| compound | symmetry | method | exfoliation energy per unit area [meV Å⁻²] |
|---|---|---|---|
| monoclinic TiTaSe4 | P2/m | r²SCAN+D4 | 18.0 |
| monoclinic HfZrS6 | Pm | r²SCAN+D4 | 16.2 |
| NbTe3 | Cmcm | r²SCAN+rVV10 | 29.2 |
| LiCrBr4 | P2/c | r²SCAN+rVV10 | 12.9 |